First-principles data

Q: What does HSE06 hybrid DFT give for Hg2CdMgSe4 [P3m1] (ordered, space group P3m1, 40% unlike pairs)?
A: The computed band gap is 0.8 eV.